Computed values

formula  space group  method  result
ReFr2Cl6  Fm-3m  r²SCAN+rVV10  highest spin moment in any atom-centred sphere 1.83 Bohr magnetons
C8H8O14P2Sn4  P21/c  r²SCAN+rVV10  n(C 2p) per atom summed over filled states 2.5; centre of gravity of the occupied C 2p states with respect to the top of the valence band -5.66 eV; n(P 3p) per atom summed over filled states 1.3; centre of gravity of the occupied P 3p states with respect to the top of the valence band -5.90 eV; n(O 2p) per atom summed over filled states 4.8; centre of gravity of the occupied O 2p states with respect to the top of the valence band -4.01 eV